DFT results

orthorhombic Cs1 La1 Mg1 Te3 (Cmcm, No. 63) was studied in r2SCAN+rVV10, where its mean energy of the filled tellurium 5s states measured from the valence band edge equals -9.82 eV, its 5p-projected electron count per Te site in the occupied bands equals 4.9 and its mean energy of the filled tellurium 5p states measured from the valence band edge equals -1.32 eV.
Cs2RbCeCl6 (Fm-3m) was studied in r2SCAN+U, where its mean energy of the filled cerium 4f states measured from the valence band edge equals -0.28 eV, its 3p-projected electron count per Cl site in the occupied bands equals 5.6 and its mean energy of the filled chlorine 3p states measured from the valence band edge equals -3.11 eV.
trigonal Ag1 Br6 Ce1 Cs1 (P-31c, No. 163) was studied in r2SCAN+rVV10, where its mean energy of the filled cerium 4f states measured from the valence band edge equals -1.29 eV, its 4p-projected electron count per Br site in the occupied bands equals 5.4 and its mean energy of the filled bromine 4p states measured from the valence band edge equals -1.90 eV.
rhombohedral As12 Sn3 Sr14 (R3, No. 146) was studied in r2SCAN+rVV10, where its mean energy of the filled arsenic 4p states measured from the valence band edge equals -1.44 eV.
triclinic Hg1 I6 Pb1 Rb2 (P1, No. 1) was studied in r2SCAN+rVV10, where its mean energy of the filled mercury 5d states measured from the valence band edge equals -6.33 eV, its 5p-projected electron count per I site in the occupied bands equals 5.5 and its mean energy of the filled iodine 5p states measured from the valence band edge equals -1.31 eV.
monoclinic Br2 Ce1 I4 Rb2 (C2/m, No. 12) was studied in r2SCAN+rVV10, where its mean energy of the filled iodine 5p states measured from the valence band edge equals -1.13 eV, its 4p-projected electron count per Br site in the occupied bands equals 5.4 and its mean energy of the filled bromine 4p states measured from the valence band edge equals -1.76 eV.
monoclinic Cs1 Pu1 Se4 V1 (P21/m, No. 11) was studied in r2SCAN+rVV10, where its mean energy of the filled vanadium 3d states measured from the valence band edge equals -2.65 eV, its 4p-projected electron count per Se site in the occupied bands equals 4.5 and its mean energy of the filled selenium 4p states measured from the valence band edge equals -2.88 eV.
orthorhombic H2 Se1 Th1 (Pmmn, No. 59) was studied in r2SCAN, where its mean energy of the filled selenium 4p states measured from the valence band edge equals -2.13 eV.
Within r2SCAN+rVV10, Ba2SrPbS4 (Imma) is found to have a mean energy of the filled sulfur 3p states measured from the valence band edge of -1.36 eV.
tetragonal K3 Pa1 Te8 (I-42m, No. 121) was studied in r2SCAN+rVV10, where its mean energy of the filled tellurium 5s states measured from the valence band edge equals -10.79 eV, its 5p-projected electron count per Te site in the occupied bands equals 4.3 and its mean energy of the filled tellurium 5p states measured from the valence band edge equals -2.30 eV.
Within r2SCAN+rVV10, triclinic Ba2 Ga1 La1 Te5 (P-1, No. 2) is found to have a mean energy of the filled gallium 4s states measured from the valence band edge of -6.96 eV, a 4p-projected electron count per Ga site in the occupied bands of 2.0, a 5s-projected electron count per Te site in the occupied bands of 1.8, a mean energy of the filled tellurium 5s states measured from the valence band edge of -10.23 eV, a 5p-projected electron count per Te site in the occupied bands of 4.8 and a mean energy of the filled tellurium 5p states measured from the valence band edge of -1.70 eV.
Within r2SCAN+U, trigonal Ba1 Cl6 Cs1 U1 (P-31c, No. 163) is found to have a mean energy of the filled uranium 5f states measured from the valence band edge of -0.06 eV, a 3p-projected electron count per Cl site in the occupied bands of 5.6 and a mean energy of the filled chlorine 3p states measured from the valence band edge of -4.00 eV.
BeCdSn2As4 (I-42m) was studied in r2SCAN+rVV10, where its mean energy of the filled arsenic 4s states measured from the valence band edge equals -10.90 eV, its 4p-projected electron count per As site in the occupied bands equals 3.8 and its mean energy of the filled arsenic 4p states measured from the valence band edge equals -2.75 eV.
orthorhombic Ba1 Cl8 Pb1 Sr2 (Pmmm, No. 47) was studied in r2SCAN+rVV10, where its mean energy of the filled chlorine 3p states measured from the valence band edge equals -1.37 eV.
Within r2SCAN+rVV10, trigonal Bi1 Cl6 Rb1 Sr1 (P-31c, No. 163) is found to have a mean energy of the filled chlorine 3p states measured from the valence band edge of -1.35 eV.
Within r2SCAN, wurtz-stannite Li2CdGeS4 is found to have a mean energy of the filled sulfur 3p states measured from the valence band edge of -1.63 eV.
Within r2SCAN+rVV10, monoclinic Au1 I4 Sb1 (C2/c, No. 15) is found to have a mean energy of the filled iodine 5p states measured from the valence band edge of -2.01 eV.
KLiNp2Te4 (Cmcm) was studied in r2SCAN+rVV10, where its mean energy of the filled tellurium 5s states measured from the valence band edge equals -10.90 eV, its 5p-projected electron count per Te site in the occupied bands equals 4.7 and its mean energy of the filled tellurium 5p states measured from the valence band edge equals -2.50 eV.
Within r2SCAN+U, monoclinic Br4 Cl2 Pu1 Rb2 (C2/m, No. 12) is found to have a mean energy of the filled bromine 4p states measured from the valence band edge of -1.04 eV, a 3p-projected electron count per Cl site in the occupied bands of 5.4 and a mean energy of the filled chlorine 3p states measured from the valence band edge of -1.58 eV.
monoclinic Ag1 Br4 Pu1 (C2/m, No. 12) was studied in r2SCAN+rVV10, where its mean energy of the filled bromine 4p states measured from the valence band edge equals -2.92 eV.
rhombohedral Br18 Cs2 Nb6 Pb1 (R-3, No. 148) was studied in r2SCAN+rVV10, where its mean energy of the filled niobium 4d states measured from the valence band edge equals -2.76 eV, its 4p-projected electron count per Br site in the occupied bands equals 5.3 and its mean energy of the filled bromine 4p states measured from the valence band edge equals -3.52 eV.
tetragonal Au1 In1 S2 (I-42m, No. 121) was studied in r2SCAN+rVV10, where its mean energy of the filled sulfur 3p states measured from the valence band edge equals -2.67 eV.
Within r2SCAN+rVV10, K5Pa3Te8 (R-3m) is found to have a mean energy of the filled tellurium 5s states measured from the valence band edge of -11.18 eV, a 5p-projected electron count per Te site in the occupied bands of 4.7 and a mean energy of the filled tellurium 5p states measured from the valence band edge of -2.78 eV.
Within r2SCAN+U, CsPuBr6 (R-3m) is found to have a mean energy of the filled bromine 4p states measured from the valence band edge of -1.46 eV.
Within r2SCAN+rVV10, monoclinic Pb2 Rb2 S3 (C2/c, No. 15) is found to have a mean energy of the filled sulfur 3p states measured from the valence band edge of -1.56 eV.
monoclinic Ag1 Cl7 Sn3 (P21, No. 4) was studied in r2SCAN+rVV10, where its mean energy of the filled chlorine 3p states measured from the valence band edge equals -2.91 eV.
Within r2SCAN+rVV10, tetragonal Au1 In2 Li1 Te4 (I-42m, No. 121) is found to have a mean energy of the filled tellurium 5s states measured from the valence band edge of -11.18 eV, a 5p-projected electron count per Te site in the occupied bands of 4.5 and a mean energy of the filled tellurium 5p states measured from the valence band edge of -2.58 eV.
monoclinic Cr1 Na1 S4 Sn1 (Pm, No. 6) was studied in r2SCAN, where its mean energy of the filled sulfur 3p states measured from the valence band edge equals -2.22 eV.
LaAgSe2 (Cc) was studied in r2SCAN+rVV10, where its mean energy of the filled selenium 4p states measured from the valence band edge equals -2.37 eV.
trigonal Br7 In3 Se1 (P3m1, No. 156) was studied in r2SCAN+rVV10, where its mean energy of the filled bromine 4p states measured from the valence band edge equals -1.63 eV.
Within r2SCAN, tetragonal In1 Li1 S4 Zn2 (I-42m, No. 121) is found to have a mean energy of the filled sulfur 3p states measured from the valence band edge of -2.06 eV.
Within r2SCAN+rVV10, trigonal ordered Cs1.5Rb0.5WS4 (P-3m1, No. 164) is found to have a mean energy of the filled sulfur 3p states measured from the valence band edge of -1.58 eV.